r2SCAN run on TaN (P-62m), Mn migration by the vacancy mechanism, on Ta's site, paired with a vacancy of Ta finished: Bader charge of Mn (at the transition state) = 1.27 e, magnetic moment of Mn (at the transition state) = 3.85 μB, relaxation volume (at the transition state) = 0.2 Å³, shortest Mn-N distance (at the transition state) = 2.05 Å
r2SCAN run on MoC (P-6m2), Mn migration by the vacancy mechanism, on C's site, paired with a vacancy of C finished: Bader charge of Mn (in the lowest state) = -0.10 e, magnetic moment of Mn (in the lowest state) = 0 μB, relaxation volume (in the lowest state) = 7.5 Å³, shortest Mn-C distance (in the lowest state) = 2.07 Å, shortest Mn-Mo distance (in the lowest state) = 2.20 Å
r2SCAN run on Mn interstitial in a-Si3N4, charge +3, mean over cells' lowest sites (remark: a learned potential made the glass; charge or spin leaves the guest in some cells; the guest binds to a flaw of the glass in some cells) finished: Bader charge of Mn = 1.54 e, net spin moment = 4 μB